DFT results

CoIrBeSi [F-43m] was studied in DFT (r2SCAN), where its net magnetic moment μ equals 0.00 μ_B/atom.